crystal; space group; case; functional; remark; result
Sc2GaAlN4; #82; under uniaxial strain of -3% in the [110] direction; PBEsol; -; "energy relative to the unstrained cell 4.894 meV/atom; uniaxial stress, positive in tension -4.321 GPa"
CsRb2CdF5; #71; (100) in-plane biaxial strain of -2.25%; r²SCAN; -; "energy relative to the unstrained cell 6.350 meV/atom; mean in-plane stress, positive in tension -1.988 GPa"
In7Te10; R32; -0.75% biaxial strain in the (0001) plane; r²SCAN; -; "energy relative to the unstrained cell 0.436 meV/atom; mean in-plane stress, positive in tension -0.231 GPa"
Mo2Co5Rh; #38; (010) in-plane biaxial strain of +2%; PET-OMat-S (machine-learned potential); -; "energy relative to the unstrained cell 12.50 meV/atom; mean in-plane stress, positive in tension 8.089 GPa"
Pb2Se3; #167; (0001) in-plane biaxial strain of -0.5%; GFN1-xTB (tight binding); -; "energy relative to the unstrained cell 0.196 meV/atom; mean in-plane stress, positive in tension -0.354 GPa"
Sc6FeAg2; #38; (010) in-plane biaxial strain of +1.6%, no out-of-plane cell relaxation; MACE-MPA-0 (machine-learned potential); doubtful; "energy relative to the unstrained cell 3.974 meV/atom; mean in-plane stress, positive in tension 1.820 GPa"
Ti3MoCo2Si3; #38; (001) in-plane biaxial strain of +2%, no out-of-plane cell relaxation; MACE-MPA-0 (machine-learned potential); -; "energy relative to the unstrained cell 13.14 meV/atom; mean in-plane stress, positive in tension 7.365 GPa"
InAl3S4; #186; (0001) in-plane biaxial strain of +1%; rev-vdW-DF2; -; "energy relative to the unstrained cell 1.616 meV/atom; mean in-plane stress, positive in tension 1.183 GPa"